First-principles data

Within r2SCAN meta-GGA, Ni2Zn3In (P6/mmm) is found to have an unscreened Drude plasma energy of 6.20 eV, a lowest principal unscreened plasma frequency of 5.51 eV, a lowest bulk plasmon energy of 12.50 eV, an absorptance averaged over the solar spectrum in the opaque limit of 40 %, a visible light transmittance of a 10 nm film of 25 % and an energy width ΔE of the hyperbolic window of 0.00 eV. Within r2SCAN meta-GGA, Ir2HfSi (Cmcm) is found to have an unscreened Drude plasma energy of 3.34 eV, a lowest principal unscreened plasma frequency of 2.43 eV, a lowest bulk plasmon energy of 22.95 eV, an absorptance averaged over the solar spectrum in the opaque limit of 48 %, a visible light transmittance of a 10 nm film of 23 % and an energy width ΔE of the hyperbolic window of 0.00 eV. Ti3Ru (Immm) was studied in r2SCAN meta-GGA, where its unscreened Drude plasma energy equals 4.08 eV, its lowest principal unscreened plasma frequency equals 3.61 eV, its lowest bulk plasmon energy equals 9.79 eV, its absorptance averaged over the solar spectrum in the opaque limit equals 42 %, its visible light transmittance of a 10 nm film equals 17 % and its energy width ΔE of the hyperbolic window equals 0.00 eV. Within r2SCAN meta-GGA, Rb3Na4Au4 (Immm) is found to have an unscreened Drude plasma energy of 2.38 eV, a lowest principal unscreened plasma frequency of 1.82 eV, a lowest bulk plasmon energy of 2.49 eV, an extent of the optically clear region above the plasmon energy of 0.00 eV, a localized surface plasmon resonance quality factor −ε_1/ε_2 at 633 nm of 0.13 and an absorptance averaged over the solar spectrum in the opaque limit of 55 %. AgGa2S4 (P-42m) was studied in r2SCAN meta-GGA, where its unscreened Drude plasma energy equals 2.48 eV, its lowest principal unscreened plasma frequency equals 1.08 eV, its lowest bulk plasmon energy equals 1.47 eV, its extent of the optically clear region above the plasmon energy equals 0.00 eV, its absorptance averaged over the solar spectrum in the opaque limit equals 76 % and its visible light transmittance of a 10 nm film equals 87 %. WPdPt14 (P4/mmm) was studied in r2SCAN meta-GGA, where its unscreened Drude plasma energy equals 4.65 eV, its lowest principal unscreened plasma frequency equals 4.09 eV, its localized surface plasmon resonance quality factor −ε_1/ε_2 at 633 nm equals 0.87, its absorptance averaged over the solar spectrum in the opaque limit equals 23 %, its visible light transmittance of a 10 nm film equals 14 % and its energy width ΔE of the hyperbolic window equals 0.00 eV. CrMnRhZn (F-43m) was studied in r2SCAN meta-GGA, where its unscreened Drude plasma energy equals 4.62 eV, its lowest bulk plasmon energy equals 9.05 eV, its localized surface plasmon resonance quality factor −ε_1/ε_2 at 633 nm equals 0.05, its absorptance averaged over the solar spectrum in the opaque limit equals 44 %, its visible light transmittance of a 10 nm film equals 29 % and its mean interband ε″ (800–2500 nm) equals 30. Within r2SCAN meta-GGA, SrRhAgAs (P4/nmm) is found to have an unscreened Drude plasma energy of 4.06 eV, a lowest principal unscreened plasma frequency of 2.38 eV, a lowest bulk plasmon energy of 11.55 eV, a localized surface plasmon resonance quality factor −ε_1/ε_2 at 633 nm of 0.34, an absorptance averaged over the solar spectrum in the opaque limit of 43 % and a visible light transmittance of a 10 nm film of 41 %. NiAs-type CoSb (P63/mmc) was studied in r2SCAN meta-GGA, where its unscreened Drude plasma energy equals 3.97 eV, its lowest bulk plasmon energy equals 18.40 eV, its localized surface plasmon resonance quality factor −ε_1/ε_2 at 633 nm equals 0.20, its absorptance averaged over the solar spectrum in the opaque limit equals 45 %, its visible light transmittance of a 10 nm film equals 35 % and its mean interband ε″ (800–2500 nm) equals 41. Ti6O (Cmmm) was studied in r2SCAN meta-GGA, where its unscreened Drude plasma energy equals 3.13 eV, its lowest principal unscreened plasma frequency equals 1.86 eV, its lowest bulk plasmon energy equals 14.67 eV, its absorptance averaged over the solar spectrum in the opaque limit equals 41 %, its visible light transmittance of a 10 nm film equals 16 % and its energy width ΔE of the hyperbolic window equals 0.00 eV. Within r2SCAN meta-GGA, TiMo2 (Fmmm) is found to have an unscreened Drude plasma energy of 7.01 eV, a lowest principal unscreened plasma frequency of 6.26 eV, a lowest bulk plasmon energy of 10.84 eV, a localized surface plasmon resonance quality factor −ε_1/ε_2 at 633 nm of 0.15, an absorptance averaged over the solar spectrum in the opaque limit of 34 % and a visible light transmittance of a 10 nm film of 16 %. Within r2SCAN meta-GGA, YMg3Pt2 (Pmc21) is found to have an unscreened Drude plasma energy of 4.19 eV, a lowest principal unscreened plasma frequency of 3.38 eV, a lowest bulk plasmon energy of 11.71 eV, a localized surface plasmon resonance quality factor −ε_1/ε_2 at 633 nm of 0.47, an absorptance averaged over the solar spectrum in the opaque limit of 35 % and a visible light transmittance of a 10 nm film of 27 %. Sc3P2S (P-3m1) was studied in r2SCAN meta-GGA, where its unscreened Drude plasma energy equals 4.08 eV, its lowest principal unscreened plasma frequency equals 3.33 eV, its lowest bulk plasmon energy equals 1.25 eV, its extent of the optically clear region above the plasmon energy equals 0.00 eV, its absorptance averaged over the solar spectrum in the opaque limit equals 59 % and its visible light transmittance of a 10 nm film equals 48 %. SrLa4Ag5 (P4/mmm) was studied in r2SCAN meta-GGA, where its unscreened Drude plasma energy equals 4.11 eV, its lowest principal unscreened plasma frequency equals 3.24 eV, its lowest bulk plasmon energy equals 10.61 eV, its localized surface plasmon resonance quality factor −ε_1/ε_2 at 633 nm equals 0.27, its absorptance averaged over the solar spectrum in the opaque limit equals 41 % and its visible light transmittance of a 10 nm film equals 39 %. ScMgPt2 (Cmmm) was studied in r2SCAN meta-GGA, where its unscreened Drude plasma energy equals 6.35 eV, its lowest principal unscreened plasma frequency equals 3.30 eV, its lowest bulk plasmon energy equals 11.41 eV, its localized surface plasmon resonance quality factor −ε_1/ε_2 at 633 nm equals 0.87, its absorptance averaged over the solar spectrum in the opaque limit equals 30 % and its visible light transmittance of a 10 nm film equals 37 %. Within r2SCAN meta-GGA, Ga3Ge (I4/mmm) is found to have an unscreened Drude plasma energy of 11.29 eV, a lowest principal unscreened plasma frequency of 11.20 eV, a lowest bulk plasmon energy of 14.28 eV, a localized surface plasmon resonance quality factor −ε_1/ε_2 at 633 nm of 1.4, an absorptance averaged over the solar spectrum in the opaque limit of 11 % and a visible light transmittance of a 10 nm film of 7 %.